First-principles data

## cleavage of the Si-N bond in Si(NH2)2(OH)-N(SiH3)2 (Si3N4 cluster model) by aqueous HF in the presence of H3PO4, 3 further explicit waters, etchant at 1 mol/L, its parts already together, associative path
LC-ωPBE-D3(BJ)/SMD//B3LYP-D4 results
remark: this method missed its lab check
Gibbs energy of the seventh transition state relative to the separated reactants (Si-N breaks, 25 °C): -57.2 kJ/mol
Gibbs energy of the product complex relative to the separated reactants (25 °C): -101.9 kJ/mol

## Mo at the Σ3 (111)[1-10] symmetric tilt grain boundary (coherent twin) in fcc Ir, substituting for Ir, 1.3 solute atoms per nm²
PBEsol with spin–orbit coupling + Landauer transport results
remark: the same calculation in r2SCAN missed its lab check on pure metals' clean boundaries; may not be converged
specific resistance added to the clean boundary's: 0.062 fΩ m²
specific resistance: 0.199 fΩ m²
mean electron reflection probability: 26.5 %
Landauer conductance per area: 1.333 ×10¹⁵ S/m²